A15 Cr₃Si / vdW-DF2 / heat of formation: -0.14 eV/atom [measured: formation enthalpy = -141.5 kJ/mol, or -0.3666 eV/atom (298 K)]